Simulation summary

formula; system; functional; remark; result
amorphous InGaZnO4; "In atom (bonded to 5 O and 1 H; to 6 O without the defect; 2.23 Å from the defect) at an O vacancy holding one H (charge +1; as H on metal; the missing O was bonded to 2 In, 1 Ga and 1 Zn; nearest metals Ga at 2.0 Å, In at 2.3 Å, Zn at 2.3 Å, In at 2.4 Å and Zn at 3.3 Å)"; r²SCAN; "such values missed their lab check, which had only other elements; a learned potential made the glass"; "C_Q(¹¹⁵In) 151 MHz; EFG asymmetry parameter η 0.07"
gaseous GaH(NH2); name: amidohydridogallium; binary-encounter-Bethe (BEB) theory on Hartree-Fock orbitals with an ωB97M-V threshold; not checked against measurements; "total electron impact ionisation cross-section at 8 eV 0.00435 Å²; total electron impact ionisation cross-section at 10 eV 0.302 Å²; total electron impact ionisation cross-section at 12 eV 0.708 Å²; total electron impact ionisation cross-section at 15 eV 1.53 Å²; total electron impact ionisation cross-section at 20 eV 2.85 Å²; total electron impact ionisation cross-section at 30 eV 4.57 Å²"
gaseous PbMe4; name: tetramethyllead; CCSD(T)//ωB97X-D3(BJ); "not checked against measurements; the ion is at best metastable"; "AEA -0.31 eV; vertical electron detachment energy of the anion 0.92 eV"
α-cristobalite SiO2(101) with 4.9 Si-H per nm²; etch step (*O)3SiH + HF(g) → (*O)2SiHF + *OH (HF breaking the Si-O back bond), supercell cross-section 1.63 nm²; HSE06-D3(BJ)//r2SCAN+rVV10; not checked against measurements; "E_ads = E(surface + reactant) − E(surface) − E(reactant) -0.26 eV; reaction energy ΔE_r (product relative to isolated reactants) 0.14 eV; reaction energy ΔE at the best site identified (product minus isolated reactants) -0.28 eV"